Compound  Symmetry  System  Functional  Remark  Electron work function [eV]
Pd2Ni  I4/mmm  (001) surface, 21.8 Å film  DFT (LDA)  -  5.46
Ca5Mg4Al  P4/mmm  (101) surface, 7.6 Å film  MS0  -  2.84
hexagonal SnTi₂N (112̄0) surface  P6₃/mmc  film thickness 7.8 Å  r2SCAN+SOC  -  3.68
tetragonal CuAuTiHf (110) surface  P4mm  film thickness 9.3 Å  DFT-r2SCAN  -  4.37
orthorhombic WCr₂MnO₈ (010) surface  Cmmm  film thickness 9.6 Å  DFT-PBEsol  not the ground state  5.39
hexagonal Pd₆Sb₂P (101̄0) surface  P6̄2m  film thickness 6.0 Å  DFT-r2SCAN  doubtful: the k-mesh, or the interpolation on it, may be too coarse  4.58
rhombohedral AgPdLaMg (112̄0) surface  R3m  film thickness 4.6 Å  DFT-r2SCAN  -  3.00
SrPd2InSn  -  (100) film, about 9 Å thick (on the ordered crystal's own axes)  DFT-PBEsol  -  3.83
NiFeCaAs₂  -  thin (100)-oriented layer, ~8 Å thick, outermost As replaced by Sb  DFT-PBEsol  -  4.05
FeCoNi  P4/mmm  (110) surface, 6.9 Å film  optPBE-vdW  -  4.75
rhombohedral ZnAgPdCa (112̄0) surface  R3m  film thickness 6.6 Å  DFT-PBEsol  -  3.97
rhombohedral GaAg₂PdY₄ (101̄0) surface  R3̄m  film thickness 5.8 Å  DFT-HSE06  -  3.24
trigonal Al₂ScSi₂ (0001) surface  P3̄m1  film thickness 6.2 Å  MS2  -  4.13
tetragonal Ga₂AgSc₂ (100) surface  P4/mbm  film thickness 13.4 Å  DFT-HSE06  -  3.73
tetragonal In₄Ag (110) surface  I4/mmm  film thickness 9.3 Å  DFT-r2SCAN  -  4.07
orthorhombic Co₂ZrHf₃ (110) surface  Pmc2₁  film thickness 11.4 Å  HISS  -  3.41
monoclinic Pt₄Ca₃Si₂ (010) surface  C2/m  film thickness 8.5 Å  rMS-RPBEl  -  3.42
Hf2ZrTiN2  Amm2  (010) surface, 3.7 Å film  r2SCAN+SOC  -  3.77
AlBAs2  R3m  (11-20) surface, 5.5 Å film  r2SCAN+D3(BJ)  doubtful  5.17
Au3SbBi2  Cmcm  (100) surface, 6.8 Å film  DFT-PBEsol  -  4.22
Au₂Sr₃Ge₂  -  thin (001)-oriented layer, ca. 14 Å thick, in the ordered crystal's own setting, outermost Sr sites occupied by Na  DFT-PBEsol  -  2.81
rhombohedral Ni₃Co (101̄0) surface  R3̄m  film thickness 4.2 Å  DFT-PBEsol  -  4.89
tetragonal Ag₅ZrMg₄ (110) surface  P4/mmm  film thickness 6.8 Å  DFT-HSE06  -  3.85
ScPtAgZn  F-43m  (110) surface, 6.8 Å film  r2SCAN+rVV10+SOC  -  4.18
cubic AlCoTaLi (110) surface  F4̄3m  film thickness 8.3 Å  DFT (LDA)  -  3.58
Nb2Mo3Se10  Cm  sheet, 2 layers  rVV10  -  5.46
Mg2Pt3Pd8  P-1  (010) surface, 5.9 Å film  DFT-HSE06  -  4.53
monoclinic Nb₂HfTe₆  C2/m  2D sheet, 1 layer thick  DFT (LDA)  -  5.01
tetragonal Al₂ZnNi₃ (110) surface  P4/mmm  film thickness 6.1 Å  DFT-r2SCAN  -  4.84
tetragonal PtCoZr₄ (101) surface  P4/mcc  film thickness 4.1 Å  HSE03  -  3.47
monoclinic Sn₂Au₂PdSb₂ (110) surface  C2/m  film thickness 11.9 Å  DFT-HSE06  -  4.47
GaInYLa  -  thin (110)-oriented layer, ~8 Å thick, outermost In replaced by Tl  DFT-PBEsol  -  3.48